Calculations on a neutral vacancy on the gallium sublattice (V_Ga) (site 6 of 7) in ordered In0.125Ga0.875P0.625As0.375 (space group Pm) (32-atom cell, from the pure elements) with SevenNet-0+D3(BJ) (machine-learned potential) yield an E_f of 3.0 eV.

With MS0, we obtain for neutral antisite titanium on the silicon sublattice (Ti_Si) (next to 2 Si, 4 Ta and 2 V) in TiTa2VSi8 (space group C2) (36-atom cell, from the pure elements) (remark: doubtful: it includes the strain energy of another functional's geometry) an E_f of -0.6 eV.

With GGA-PBEsol, we obtain for neutral antisite titanium on the tantalum sublattice (Ti_Ta) in Ti5TaIr2 (space group P-4m2) (32-atom cell, from the pure elements) an E_f of -0.1 eV.

With r²SCAN, we obtain for a neutral vacancy on the indium sublattice (V_In) in Fr2AgInCl6 (space group Fm-3m) (40-atom cell, from the pure elements) an E_f of 5.6 eV.

Calculations on a neutral vacancy on the cobalt sublattice (V_Co) in CoNiCu2 (space group P3m1) (36-atom cell, from the pure elements) with PET-OMat-S (machine-learned potential) yield an E_f of 1.4 eV.

Calculations on a neutral Nb vacancy (site 4 of 6) in Nb14WRh (space group Cmmm) (32-atom cell, from the pure elements) with r²SCAN yield an E_f of 3.4 eV.

Calculations on a neutral Te vacancy (next to 2 Ga and 4 In) in In4Ga3Te6Se (space group P-1) (28-atom cell, from the pure elements) with LDA (remark: doubtful: it includes the strain energy of another functional's geometry) yield an E_f of 1.4 eV.

With SCAN+rVV10, we obtain for neutral antisite gallium on the aluminum sublattice (Ga_Al) (next to 1 P and 3 Sb) in ordered Ga0.2Al0.8P0.4Sb0.6 (space group Imm2) (30-atom cell, from the pure elements) (remark: doubtful: it includes the strain energy of another functional's geometry) an E_f of 0.2 eV.